We ran r²SCAN+rVV10 on a (001) slab of Sn4Mn [I4/mmm] and found that its vacuum work function is 4.55 eV.
When a (100) slab of Tl2Ho5Sb2 [Cmce] is calculated with DFT-PBEsol, the vacuum work function is 4.03 eV.
We ran DFT-r2SCAN on a (221) slab of Rh3YC [Pm-3m] and found that its vacuum work function is 3.99 eV.
When a (113) slab of MnMoNb4 [P4/mmm] (no spin) is calculated with DFT-r2SCAN, the vacuum work function is 3.81 eV.
We ran r²SCAN+rVV10 on a (001) slab of AlBa2 [C2/m] and found that its vacuum work function is 2.25 eV.
When a (01-11) slab of Mo4W2Nb3 [P-3m1] is calculated with DFT-r2SCAN, the vacuum work function is 3.66 eV.
When a (001) slab of Cd3Au2Ba [C2/m] is calculated with DFT-r2SCAN, the vacuum work function is 3.73 eV.
We ran DFT-r2SCAN on a (103) slab of Ga3Co2Mn [P4/mmm] and found that its vacuum work function is 4.65 eV.
When a (01-18) slab of Ho3S2 [R-3m] is calculated with DFT-r2SCAN, the vacuum work function is 2.78 eV.
We ran DFT-r2SCAN on the (110) surface of Ti3IrO [Cmcm] and found that its vacuum work function is 3.51 eV.
When the (0001) surface of Sr2Zn7 [R-3m] is calculated with DFT-r2SCAN, the vacuum work function is 2.07 eV.
We ran DFT-r2SCAN on the (411) surface of VRh4Pt4 [I4/mmm] and found that its vacuum work function is 5.04 eV.
We ran DFT-r2SCAN on a (011) slab of Ti3GeC [Cmcm] and found that its vacuum work function is 3.80 eV.
We ran DFT-r2SCAN on the (110) surface of GdAu [Pm-3m] and found that its vacuum work function is 3.26 eV.
We ran DFT-r2SCAN on a (131) slab of TaZr2C2 [C2/c] and found that its vacuum work function is 3.69 eV.
When a (013) slab of GaV5C2 [Immm] is calculated with r²SCAN+rVV10, the vacuum work function is 3.97 eV.
We ran DFT-r2SCAN on a (112) slab of Sn2Rh2Ac [P4/nmm] and found that its vacuum work function is 3.76 eV.
When a (22-43) slab of SnV8 [R-3] is calculated with DFT-PBEsol, the vacuum work function is 3.86 eV.
We ran DFT-r2SCAN on a (001) slab of Ti3CO3 [P21/m] and found that its vacuum work function is 3.59 eV.
We ran DFT-r2SCAN on a (112) slab of Al7ZnSr2 [P-4m2] and found that its vacuum work function is 3.81 eV.
When the (11-24) surface of La2Ni2Te [P-6m2] (no spin) is calculated with r²SCAN+rVV10, the vacuum work function is 3.05 eV.
We ran DFT-r2SCAN on a (10-11) slab of Ni9Mg2La [R-3m] and found that its vacuum work function is 3.24 eV.
We ran DFT-r2SCAN on a (111) slab of Co6Ta2B [Fm-3m] and found that its vacuum work function is 5.23 eV.
We ran DFT-r2SCAN on a (001) slab of Ru2EuAs2 [I4/mmm] and found that its vacuum work function is 2.19 eV.
When the (110) surface of La11Ru4Cd9 [Cmmm] is calculated with DFT-r2SCAN, the vacuum work function is 2.81 eV.
When the (103) surface of LuCuAsO [P4/nmm] is calculated with DFT-r2SCAN, the vacuum work function is 4.49 eV.
When a (10-13) slab of SnGaCa [P63/mmc] is calculated with r²SCAN+rVV10, the vacuum work function is 4.15 eV.
When a (110) slab of InSc [P4/mmm] is calculated with DFT-r2SCAN, the vacuum work function is 3.82 eV.
We ran DFT-r2SCAN on a (01-1) slab of Cu5Pd4Sb [P-1] and found that its vacuum work function is 4.54 eV.
When the (131) surface of CrMnB3 [Cmcm] is calculated with DFT-r2SCAN, the vacuum work function is 4.90 eV.
We ran r²SCAN+rVV10 on a (021) slab of In2AuNa [Cmcm] and found that its vacuum work function is 3.56 eV.
When a (11-24) slab of NiAs-type titanium monoantimonide is calculated with r²SCAN+rVV10, the vacuum work function is 4.19 eV.